DFT results

Formula, Symmetry, Method, Result
ScZr₅N₆, C2/m, r²SCAN, volume 11.9 Å³/atom
Ga₂₀Sn₅O₃₉Te, Cm, r2SCANh, computed band gap with spin-orbit coupling 2.62 eV; density 6.01 g/cm³; energy above competing phases 49 meV/atom